DFT results

crystal & space group & method & remark & net moment [μB per atom] \\
\hline
Mn$_{5}$B$_{3}$ & I4/mcm & r²SCAN & - & 1.08 \\
Sc$_{4}$C$_{2}$S & R$\bar{3}$m & r²SCAN & the magnetic order is undecided & 0.05 \\